Calculated properties

| Formula | Symmetry | Theory | Enthalpy of formation [eV atom⁻¹] |
|---|---|---|---|
| cubic Ti4BN3 | Pm-3m, #221 | r2SCAN+SOC | -1.64 |
| orthorhombic In3Ga3NPSb4 | Pmm2, #25 | PET-OMat-S (machine-learned potential) | -0.02 |